| crystal | system | functional | remark | result |
|---|---|---|---|---|
| alpha-cristobalite SiO$_2$ (101) surface, single silanol coverage 4.9 /nm² | reaction O-SiH2(NEt2)* + OH → O-SiH2(OH)* + NEt2 (ligand's substitution by a radical; following O-H* + SiH2(NEt2)2 → O-SiH2(NEt2)* + HNEt2; the grafted Si is bonded to one O of the surface), 1.63 nm² surface cell | ωB97M-V//r2SCAN+rVV10 | not checked against measurements; no saddle was found | maximum uphill energy along the full pathway through desorption, from any state to any later one 0.74 eV |
| β-phase Si$_3$N$_4$(0001) with surface group densities of 6.0 nm⁻² (NH$_2$) and 6.0 nm⁻² (NH) | reaction N-H* + V(NMe2)4 → N-V(NMe2)3* + HNMe2 (first ligand exchange), 1.50 nm² surface cell | RPBE//r2SCAN+rVV10 | r2SCAN+rVV10 missed its lab check on barriers; includes a rearrangement after desorption | maximum uphill energy along the full pathway through desorption, from any state to any later one 2.87 eV |
| hydroxylated α-Al$_2$O$_3$ substrate, (0001) face, bridging OH site density 15.3 nm⁻² | reaction OH* + aniline → NHPh* + H2O (surface group's replacement), 1.37 nm² surface cell | rev-vdW-DF2//r2SCAN+rVV10 | not checked against measurements; a higher saddle may lie on the way; a lower path may exist; the path ends above the lowest product, and the step's own rise may be far lower; the product isn't quite the equation's | maximum uphill energy along the full pathway through desorption, from any state to any later one 3.07 eV |
| inward diffusion of F at the N-terminated ε-TaN(10-11) surface | 1.2 F atoms/nm², from its most stable site on the surface to that up to 2.15 Å deep | rev-vdW-DF2 | not checked against measurements; the saddle leads to a state with a displaced host atom | ZPE-uncorrected overall barrier 4.90 eV |
| N out-diffusion at the stepped Mo(321) surface | least tightly bound of 6 adsorbed N per cell (10.8 per nm²), returning to its most stable surface site from its most stable site up to 2.15 Å below, with the others kept on the surface | RPBE on rescaled rev-vdW-DF2 geometries | not checked against measurements; metastable, as a structure with another adatom moved lies lower; a whole plane shifted sideways, so it may depend on the slab's size | ZPE-uncorrected overall barrier 1.25 eV |
| inward diffusion of H at the stepped Rh(211) surface | 1.4 H atoms/nm², from its most stable site up to 2.15 Å deep to that 2.15 to 4.3 Å deep | rev-vdW-DF2 | this method missed its lab check | ZPE-uncorrected overall barrier 0.54 eV; ΔE$_{ZPE}$ (transition state minus initial state) 0.06 eV; pre-exponential factor k$_0$ of the rate coefficient at 300 °C 7.4e+12 s⁻¹ |
| inward hopping of N atoms at the Ti$_5$Si$_3$(0001) surface with Si/Ti termination | 2.1 N/nm², most stable site at depth ≤ 2.15 Å → most stable site at 2.15–4.3 Å depth | BEEF-vdW on rescaled rev-vdW-DF2 geometries | not checked against measurements | ZPE-uncorrected overall barrier 3.34 eV |
| O out-diffusion at the Ru(10$\bar{1}$1) surface | 1.5 × 10¹⁴ O atoms/cm², migration from the most favorable site 2.15–4.3 Å deep to the most favorable one no deeper than 2.15 Å | r2SCAN+rVV10 on rescaled rev-vdW-DF2 geometries | the same calculation in rev-vdW-DF2 missed its lab check | ZPE-uncorrected overall barrier 1.44 eV |
| GaF$_3$(01$\bar{1}$2) + 1 GaF$_3$ unit | ligand transfer F* + Si(CH3)4 → CH3* + SiF(CH3)3, which hands CH3 to the added Ga atom (originally bonded to 6 F), 2.01 nm² surface cell | ωB97M-V//r2SCAN+rVV10 | r2SCAN+rVV10 missed its lab check on barriers; a higher saddle may lie on the way; a surface atom is also pulled from its site; the barrier may be largely the molecule's release from another site; the product has a lower form; the saddle covers only part of the step; the saddle may be that of another motion | effective activation energy E$_a$,eff (largest uphill climb from any state to a later one, desorption included) 1.41 eV |
| fluorinated β-Ga2O3(010), with 11.6 F per nm² | ligand transfer F* + SiCl(CH3)3 → Cl* + SiF(CH3)3, which hands Cl to a top Ga atom (originally bonded to 3 F and 2 O), 1.37 nm² cell | r2SCAN+rVV10 | this method missed its lab check on barriers; a more strongly bound state lies off this path; the surface is metastable, as it has a lower form | effective activation energy E$_a$,eff (largest uphill climb from any state to a later one, desorption included) 0.95 eV |
| penetration of atomic nitrogen into the silicon-terminated (021) surface of ZrSi$_2$ | c < a < b setting, N overlayer of 9.8 nm⁻² (6/cell), least-bound adatom moving from its lowest-energy surface site to its lowest-energy site at depth ≤ 2.58 Å, the rest remaining on the surface | BEEF-vdW on rescaled rev-vdW-DF2 geometries | not checked against measurements; the layer reconstructs the surface, and other reconstructions may be lower | ZPE-uncorrected overall barrier 0.50 eV |